At the scalar-relativistic Hartree-Fock level, an isolated neutral Al–Ta atom pair (lowest electronic state found, relative to the separated-atom limit) (remark: not checked against measurements) shows an E$_{int}$ at R = 0.6 Å of 745.4 eV, an E$_{int}$ at R = 0.7 Å of 436.9 eV and an E$_{int}$ at R = 0.8 Å of 274.9 eV.
At the B2GP-PLYP-D3(BJ)//ωB97X-D3(BJ) level, the gas-phase DEA channel Ru(C$_{2}$H$_{4}$)(CO) + e⁻ → Ru(CO)⁻ + C$_{2}$H$_{4}$ (remark: not checked against measurements; a ground state's spin is unsure; spin-contaminated) shows a thermochemical threshold at 0 K of 0.65 eV.